First-principles data

Formula; Method; Remark; Density of the insulating layer [g/cm3]; Relative permittivity of the insulating film at optical frequencies
amorphous Zr0.7Ti0.3O2/GaN; r2SCAN; a learned potential made the glass; 4.862; 4.776
amorphous Ge2Y2O7/4H-SiC; r2SCAN; a learned potential made the glass; 4.584; 3.280
amorphous Y0.9Al0.1O1.5/Si; r2SCAN; "a learned potential made the glass; this method failed its lab check"; 4.790; 3.676
amorphous B0.7Sc0.3O0.91N0.39/4H-SiC; r2SCAN; a learned potential made the glass; 2.349; 3.078